DFT results

Q: What does r2SCAN with independent particles and HSE06's gap, where absorption reaches 1 per μm give for Cu₂ZnGeTe₂S₂ (#5)?
A: The E(α = 1 μm⁻¹) is 1.10 eV.

Q: What does r2SCAN with independent particles and HSE06's gap, where absorption reaches 1 per μm give for Pb₂(BO₃)Br (#150) (remark: by direct transitions alone, 0.12 eV above the indirect gap)?
A: The E(α = 1 μm⁻¹) is 4.41 eV.